Calculated properties

We ran DFT-r2SCAN on LaSF (P-6m2) and found that its quadrupole coupling size (S) is 1.68 MHz, its highest NQR line (S) is 0.842 MHz, its field gradient Vzz (F) is -4.71 ×10²¹ V/m² and its field gradient's asymmetry (F) is 0.00.